| Compound | Space group | Theory | Bulk resistivity × MFP, basal plane [10⁻¹⁶ Ω m²] | out-of-plane (c-axis) ρλ product [10⁻¹⁶ Ω m²] |
|---|---|---|---|---|
| Ag3CdLi2 | P-3m1 | PBEsol | 10.49 | 10.32 |